{"compound": "Pb2ZrTiO6", "space_group": "P4mm", "system": "+1.2% biaxial strain in the (001) plane", "method": "DFT-r2SCAN", "remark": "doubtful", "electron effective mass m* [mₑ]": 0.93}